Calculated properties

- rhombohedral Co3In2Te2 [R-3m, rhombohedral], nonmagnetic calculation: DFT (PBEsol) volume per atom 18 Å³/atom